am-InGaZnO₄, 24 In atoms, pristine, quenched model 6 by r2SCAN (remark: such values missed their lab check, which had only other elements; a learned potential made the glass) → site-averaged absolute value of C_Q for ¹¹⁵In (all In sites) 191 MHz, mean absolute ¹¹⁵In quadrupolar coupling constant C_Q over the 7 sites coordinated by 5 O atoms 212 MHz, mean absolute ¹¹⁵In quadrupolar coupling constant C_Q over the 16 sites coordinated by 6 O atoms 176 MHz